First-principles data

Ir at the coincidence-site interface formed by joining Cu(111) to Ru(0001), most open Cu lattice site, one substitutional solute per 0.72 nm² of interface, 13:12 surface-cell coincidence, 16.1° rotation between lattices, Ru strain -2.7% / -2.7% / r2SCAN (remark: not checked against measurements; an idealized interface, with no sites tried inside the Ru) / segregation energy from substitutional solution in bulk copper (negative when the solute is bound) 0.01 eV
a-SiO2 surface, F surface density 4.1 nm⁻², etch step (*O)SiF3 + F(g) → *O• + SiF4(g) (F• breaking the last Si-O back bond, from the Si side; once the site has reacted with 2 HF), one Si at the site coordinated before the step to F at 1.56, 1.57 and 1.57 Å and O at 1.60 Å, 1.45 nm² simulation cell / r2SCAN+rVV10 (remark: this method missed its lab check on barriers; no saddle was found; one patch of a glass that a learned potential made; one site of one small amorphous model; semilocal DFT tends to lower or remove radicals' barriers; the surface is metastable, as it has a lower form) / E_TS − E_IS 0.00 eV / maximum energy climb along the path through desorption, from any state to a later one 0.51 eV
hydroxyl-covered monoclinic HfO2(-111) with OH densities of 2.3 nm⁻² (terminal) and 2.3 nm⁻² (bridging), C atom (bonded to 3 H and C; one of 12 alike) of intact adsorbed Hf(OtBu)4, adsorbed at an areal density of 0.57/nm² / r2SCAN on r2SCAN+rVV10 geometries / Q_Bader of C (ground state) -0.01 e / Bader charge on C in the core-hole state, including the charge of the hole -1.12 e / screening electrons gained by the adsorbate with the core hole (Bader count, which overstates charge transfer) 0.12 / initial-state C 1s CLS range over like atoms (max − min) 0.63 eV
amorphous ternary oxide containing indium and gallium in a mole ratio of 1 to 1, O atom (bonded to 2 In and 2 Ga; 2.82 Å from the defect) at interstitial H (charge -1; as a hydroxyl; nearest metals Ga at 2.6 Å, In at 2.6 Å, In at 2.6 Å, Ga at 3.1 Å and In at 3.2 Å) / r2SCAN (remark: such values missed their lab check; a learned potential made the glass; it may ionize in a larger cell; metals trap two of the electrons, and in HSE06 such forms are almost never as stable as charge +1; includes a lasting rearrangement of the glass) / ¹⁷O quadrupolar coupling constant C_Q 2.08 MHz / asymmetry parameter η of the electric field gradient tensor 0.54